Calculated properties

r²SCAN gives tetragonal FeCdF₄ (I4₁/amd) a net spin moment of 0.0 Bohr magnetons per atom.

r²SCAN predicts that Pd2Ga (Pnma) has a net spin moment of 0.0 Bohr magnetons per atom.

r²SCAN+rVV10 predicts that Tl2Te5 (C2/m) has a net spin moment of 0.0 Bohr magnetons per atom.

r²SCAN+rVV10 gives rhombohedral Bi₂GeTe₄ (R3̄m) a net spin moment of 0.0 Bohr magnetons per atom.

r²SCAN+U predicts that spinel Ni2CoO4 (Fd-3m) has a net spin moment of 0.1 Bohr magnetons per atom.

r²SCAN predicts that monoclinic Ti₆N (C2/m) has a net spin moment of 0.0 Bohr magnetons per atom.

r²SCAN predicts that cubic SnPbTh₆C₂ (Fm3̄m) has a net spin moment of 0.0 Bohr magnetons per atom.

HSEsol gives tetragonal In₂ZnSe₄ (I4̄) a net spin moment of 0.0 Bohr magnetons per atom.

r²SCAN gives orthorhombic Zn₂Ni₃NbAs₃ (Imm2) a net spin moment of 0.0 Bohr magnetons per atom.

r²SCAN predicts that KAuF6 (R-3m) has a net spin moment of 0.0 Bohr magnetons per atom.

r²SCAN+rVV10 predicts that trigonal VCrI₆ (P3̄1m) (remark: the magnetic order is undecided) has a net spin moment of 0.6 Bohr magnetons per atom.

r²SCAN gives hexagonal LiNa₆Se₃F (P6₃mc) a net spin moment of 0.0 Bohr magnetons per atom.

HSE06 gives matlockite (PbClF) (P4/nmm) a net spin moment of 0.0 Bohr magnetons per atom.

r²SCAN+rVV10 gives hexagonal ordered NbBr₀.₅Cl₀.₅ (P6̄) (remark: the magnetic order is undecided) a net spin moment of 0.0 Bohr magnetons per atom.

r²SCAN predicts that cubic CoTa₂ (Fd3̄m) (remark: the magnetic order is undecided) has a net spin moment of 0.6 Bohr magnetons per atom.

GGA-PBE gives BaCaTiO4 (P21/m) a net spin moment of 0.0 Bohr magnetons per atom.